Calculated properties

Crystal	System	Functional	Remark	Quadrupole interaction constant C_Q of the ⁷¹Ga nucleus [MHz]	η (EFG)
InGaZnO4 in the amorphous phase	Ga atom (bonded to 4 O; 3.54 Å from the defect) at an O vacancy holding one H (charge +1; as H on metal; the missing O was bonded to 3 In and 1 Zn; nearest metals Zn at 1.9 Å, In at 2.0 Å, In at 2.4 Å, In at 2.4 Å and Ga at 3.5 Å)	r²SCAN	such values missed their lab check; a learned potential made the glass	-13.4	0.58